monoclinic Cd5S3Se2 (space group Cm, No. 8), -1.5% isotropic strain within the (001) plane by DFT (PBE) -> calculated band gap 0.72 eV
PtPdGeSi (space group Pm), +0.8% uniaxial strain along [100] by PET-OMat-S (machine-learned potential) -> energy relative to the unstrained cell 0.337 meV/atom, uniaxial stress, positive in tension 0.791 GPa
orthorhombic Al3B5N8 (space group Pmm2, No. 25) by HSE06@PBE -> calculated smallest direct gap 4.301 eV
cubic BiCsO3 (space group Pm-3m, No. 221) by DFT (LDA) (remark: doubtful) -> density of states within about 0.2 eV of the Fermi level 0.674 states/eV per atom
rhombohedral Hg3Mg2SeTe4 (space group R3m, No. 160) by DFT (PBE) -> density 5.957 g/cm³, mean distance to the nearest neighbour 2.781 Å, lattice constant a 4.625 Å, lattice constant c 55.97 Å, mean distance from the Hg site to its 4 nearest neighbours 2.844 Å
orthorhombic TaCu2TlS4 (space group Ama2, No. 40), +2.4% isotropic strain within the (001) plane by CHGNet 0.3.0 (machine-learned potential) -> energy relative to the unstrained cell 2.178 meV/atom, mean in-plane stress, positive in tension 0.538 GPa
rhombohedral Tl2Ni3S2 (space group R-3m, No. 166) by DFT (PBEsol) -> density 9.277 g/cm³, mean distance to the nearest neighbour 2.318 Å, lattice constant a 5.419 Å, lattice constant c 13.70 Å, mean distance from the Tl site to its first shell of neighbours 2.789 Å
tetragonal SnFe2PbO6 (space group P4/mmm, No. 123), 1.5 GPa by LDA+U -> net moment 0.81 μB/atom
ZnSnAs2 (space group P-4m2) by DFT (LDA) -> shear modulus (Hill average) 32.09 GPa, Young's modulus (Hill average) 82.62 GPa, energy relative to the I-42d structure 4.95 meV/atom, Poisson's ratio (Hill average) 0.287, longitudinal speed of sound in a polycrystal 4.393 km/s, transverse speed of sound in a polycrystal 2.401 km/s; vs experiment: ZnSnAs2 (I-42d): Young's modulus 98 GPa, transverse speed of sound 2.49 km/s
4H-ZnS, +1.6% isotropic strain within the (0001) plane by DFT (PBEsol) -> energy relative to the unstrained cell 4.411 meV/atom, mean in-plane stress, positive in tension 2.412 GPa
Pt2Nb2S4Te3Se, 2D sheet by WC -> density of states within about 0.2 eV of the Fermi level 0.551 states/eV per atom
orthorhombic In2Ba2O5 (space group Ima2, No. 46), -0.75% axial strain in the [100] direction by PET-MAD-S 1.6 (machine-learned potential) -> energy relative to the unstrained cell 0.285 meV/atom, uniaxial stress, positive in tension -0.697 GPa